[HSE] CaMgPt4 in F-43m, on the lattice of CaMgNi4: calculated band gap = 0.00 eV
[GGA-PBEsol] Zr3Pd2Si3 in Cmcm: density of states within about 0.4 eV of the Fermi level = 0.446 states/eV per atom
[rVV10] Cu2Sn3ZnO6 in P4mm: density of states within about 0.4 eV of the Fermi level = 0.306 states/eV per atom
[MS2] Cd2SnGeAs4 in Aem2 (remark: doubtful: it includes the strain energy of another functional's geometry): energy of formation = -0.05 eV/atom
[MACE-MPA-0 (machine-learned potential)] Mn4Fe8NiPt in C2: lowest optical phonon at the zone centre (negative if imaginary) = 60.06 cm⁻¹
[PET-OMAD-S (machine-learned potential)] BaLa2MgS5 in I4/mcm, -2% uniaxial strain along [110]: energy relative to the unstrained cell = 1.902 meV/atom, uniaxial stress, positive in tension = -1.280 GPa
[GGA-PBEsol] TiCoPtAl in Pmma, uniaxial strain ∥ [010]: -0.75%: volume = 13.5 Å³/atom
[GGA-PBEsol] Y2CoPt in P4/mmm: bulk modulus = 106 GPa
[MACE-MPA-0 (machine-learned potential)] Co5Ni2Si2Ge2 in P3m1: volume = 11.8 Å³/atom
[rVV10] C6H6Se4 in P21: mean electron mass = 2.36 m_e
[SOGGA] Ga4Al3As7 in R3, external pressure of 6 GPa: hole mass (harmonic mean over directions) = 0.188 m_e
[HSE06@PBE] Cs2Te3 in Cmc21, uniaxial strain ∥ [100]: +1%: calculated band gap = 1.08 eV